Calculated properties

r2SCAN meta-GGA run on tetragonal Pb3O4, Ag at the Pb position (6-fold site), 1 out of 12 finished: calculated largest spacing between adjacent energy levels near the Fermi level = 0.943 eV, calculated energy gap between occupied and unoccupied states = 0.000 eV; vs experiment: undoped Pb3O4 (P42/mbc): band gap = 2.1 eV (diffuse reflectance spectroscopy)